DFT results

## BaCaAu2Si2 [Pmm2, no. 25]
PBEsol results
cell parameter a: 4.268 Å
lattice parameter b: 4.591 Å
unit cell dimension c: 7.452 Å
theoretical density: 7.137 g cm⁻³
mean nearest-neighbor separation: 2.735 Å

## WMoS4, free-standing 2D crystal, uniaxial strain εxx = +1.6%, x ∥ shortest lattice vector
PBEsol results
cell parameter a: 3.194 Å
lattice parameter b: 5.426 Å
mean nearest-neighbor separation: 2.390 Å
z_max − z_min of the atomic positions: 3.110 Å
shortest center-to-vertex distance in the Mo coordination polyhedron: 2.394 Å
maximum distance from Mo to its first-shell neighbors: 2.402 Å

## Au2CoGeO4 [Pc, no. 7]
PBE+U results
cell parameter a: 5.978 Å
lattice parameter b: 6.362 Å
unit cell dimension c: 8.811 Å
angle between the a and c axes of the conventional cell: 131.3 deg

## HfTiN2 [P4/mmm, no. 123]
PBE results
cell parameter a: 3.127 Å
unit cell dimension c: 4.404 Å
theoretical density: 9.809 g cm⁻³
mean nearest-neighbor separation: 2.202 Å

## Mo2NbCN2 [Pm, no. 6], (001) biaxial strain, ε = -2.4%
PBEsol results
cell parameter a: 4.937 Å
lattice parameter b: 2.785 Å
unit cell dimension c: 5.260 Å
theoretical density: 8.429 g cm⁻³
mean nearest-neighbor separation: 2.023 Å
shortest center-to-vertex distance in the N coordination polyhedron: 1.982 Å

## inverse spinel MgGa2O4 [Imma, no. 74], +0.75% [001] uniaxial strain
PBEsol results
cell parameter a: 5.810 Å
lattice parameter b: 5.902 Å
unit cell dimension c: 8.320 Å
theoretical density: 5.302 g cm⁻³
mean nearest-neighbor separation: 1.914 Å
shortest center-to-vertex distance in the Mg coordination polyhedron: 2.036 Å
experimental value: unstrained MgGa2O4 (spinel, Fd-3m): density = 5.317 g/cm³ (single crystal, X-ray density)

## In2AlSbAs2 [I-4m2, no. 119]
PBE results
cell parameter a: 4.372 Å
unit cell dimension c: 18.51 Å
theoretical density: 4.959 g cm⁻³
mean nearest-neighbor separation: 2.635 Å
shortest center-to-vertex distance in the As coordination polyhedron: 2.542 Å
maximum distance from As to its first-shell neighbors: 2.688 Å

## Al4Se3S [P3m1]
PBE+D3(BJ) results
cell parameter a: 3.684 Å
unit cell dimension c: 16.12 Å
theoretical density: 3.303 g cm⁻³
mean nearest-neighbor separation: 2.418 Å
shortest center-to-vertex distance in the Se coordination polyhedron: 2.439 Å
maximum distance from Se to its first-shell neighbors: 2.440 Å

## Cd2CrPO6 [Cmcm, no. 63]
PBE+U results
cell parameter a: 8.768 Å
lattice parameter b: 12.79 Å
unit cell dimension c: 5.450 Å

## Cd5Se4Te [Imm2, no. 44]
PBEsol results
cell parameter a: 4.367 Å
lattice parameter b: 21.83 Å
unit cell dimension c: 6.157 Å
theoretical density: 5.691 g cm⁻³
mean nearest-neighbor separation: 2.651 Å

## HfTi3Si8 [C222, no. 21], (001) biaxial strain, ε = -1.2%
PBE results
cell parameter a: 4.813 Å
lattice parameter b: 8.560 Å
unit cell dimension c: 8.394 Å
theoretical density: 5.251 g cm⁻³
mean nearest-neighbor separation: 2.541 Å
shortest center-to-vertex distance in the Si coordination polyhedron: 2.529 Å

## CdHgTe2 [P4/mmm, no. 123], -0.75% [001] uniaxial strain
LDA results
cell parameter a: 4.217 Å
unit cell dimension c: 5.906 Å
theoretical density: 8.983 g cm⁻³
mean nearest-neighbor separation: 2.953 Å
shortest center-to-vertex distance in the Cd coordination polyhedron: 2.953 Å
maximum distance from Cd to its first-shell neighbors: 2.982 Å

## TaNbO5 [I4mm, no. 107]
PBE results
cell parameter a: 5.273 Å
unit cell dimension c: 9.624 Å
theoretical density: 4.392 g cm⁻³
mean nearest-neighbor separation: 1.915 Å

## LaScBr4Cl2 [Pm, no. 6], -0.75% [001] uniaxial strain
r2SCAN results
remark: doubtful: the cell may not be fully relaxed
cell parameter a: 8.237 Å
lattice parameter b: 3.812 Å
unit cell dimension c: 8.679 Å
theoretical density: 3.841 g cm⁻³
mean nearest-neighbor separation: 2.799 Å
shortest center-to-vertex distance in the La coordination polyhedron: 2.807 Å

## WMo2 [C2/m, no. 12], (001) biaxial strain, ε = -2%
PBEsol results
cell parameter a: 9.223 Å
lattice parameter b: 4.351 Å
unit cell dimension c: 5.460 Å
theoretical density: 13.78 g cm⁻³
mean nearest-neighbor separation: 2.662 Å
shortest center-to-vertex distance in the W coordination polyhedron: 2.661 Å

## Ba2FeNbO6 [P4/mmm, no. 123]
PBEsol results
remark: not the ground state
cell parameter a: 3.993 Å
unit cell dimension c: 8.261 Å
theoretical density: 6.548 g cm⁻³
mean nearest-neighbor separation: 2.138 Å